Simulation summary

| Compound | Symmetry | System | Functional | Remark | Result | experimental value |
|---|---|---|---|---|---|---|
| orthorhombic ruthenium diboride | - | - | DFT (PBEsol) | - | density of electronic states g(E) within roughly 0.4 eV on either side of the Fermi level 0.239 states/eV per atom | - |
| hexagonal WC | P-6m2 | - | DFT (PBE) | - | bulk resistivity × MFP, c direction 29.61 10⁻¹⁶ Ω m² | - |
| CuAu-ordered Al0.5Ga0.5As | P-4m2 | neutral missing gallium atom, 32-atom simulation cell | DFT (PBE) | doubtful: the moment doesn't fit the electron count, so bands are partly filled on this k-mesh | total magnetic moment per cell 1.884 Bohr magnetons; largest local spin magnetic moment μ_spin 0.147 Bohr magnetons | - |
| niobium tungsten tin sulfide NbW2SnS8 | P-6m2 | substitutional tellurium impurity at the sulfur site (site 2 of 4), site fraction 1/24 | DFT (LDA) | - | density of electronic states g(E) within roughly 0.4 eV on either side of the Fermi level 0.257 states/eV per atom | - |
| V2MoWO8 | P1 | - | DFT (PBE) | - | mass density 6.870 g/cm^3; mean distance to the closest neighbouring atom 1.993 Å; lattice parameter along the a axis 4.945 Å; cell parameter along the b axis 4.955 Å; unit-cell parameter c 5.128 Å; average distance from W to its 7 nearest neighbors 2.027 Å | - |
| CaAl2Si2 | P-3m1 | (11-20) surface, 4.2 Å film | DFT (PBE) | - | mean distance to the closest neighbouring atom 2.574 Å; slab thickness between the outermost nuclei 2.441 Å; min. internuclear distance 2.472 Å | - |
| hafnium nickel silicide HfNiSi4 | R-3m | (11-20)-oriented surface, 3.7 Å slab | DFT (PBEsol) | - | surface energy 1.64 J m⁻² | - |
| GeSb2S4 | R3m | - | DFT (LDA) | - | elastic stiffness coefficient c13 30.34 GPa; elastic stiffness coefficient c33 62.44 GPa; elastic stiffness coefficient c44 43.51 GPa; Poisson's ratio (Voigt–Reuss–Hill average) 0.224 | - |
| ordered YSc0.5In0.5N2 | C2/m | - | PET-OMat-S (machine-learned potential) | - | bulk elastic modulus 161 GPa | - |
| silicon dioxide (SiO2) | C2221 | (110)-oriented surface, 13.1 Å slab | DFT (PBEsol) | - | electron affinity χ 4.85 eV | SiO2 (phase not stated): electron affinity 0.9 eV |
| Ca4Cl5F3 | P-43m | - | AM05 | doubtful: it includes the strain energy of another functional's geometry | enthalpy of mixing ΔH_mix from the Fm-3m end members CaF2 and CaCl2 173.0 meV per atom | - |
| GaAlNP | P3m1 | (11-20) surface, 7.1 Å film | hybrid DFT (HSE06) | - | calculated energy gap 1.95 eV | - |
| ZrAlN2 | P-3m1 | (10-10) surface, 10.4 Å film | PET-MAD-S 1.6 (machine-learned potential) | - | surface energy 1.86 J m⁻² | - |
| ordered Ga0.75Al0.25N | Cmm2 | biaxially strained by +1% in the (110) plane | DFT (PBEsol) | - | calculated widest DOS gap near the Fermi level EF 2.301 eV; calculated highest occupied to lowest unoccupied eigenvalue gap 2.301 eV | Ga0.75Al0.25N (alloy): optical gap 4.2 eV (film, nanostructure, 10 K, approximate absorption edge, waveguide layer in GaN quantum dot heterostructure, photoluminescence excitation) |
| Ru-Pt compound RuPt4 | Immm | - | DFT (PBEsol) | - | density of electronic states g(E) within roughly 0.2 eV on either side of the Fermi level 1.295 states/eV per atom | - |
| silver selenide AgSe | F-43m | (110)-oriented surface, 6.2 Å slab | DFT (PBEsol) | - | vacuum work function 5.74 eV | - |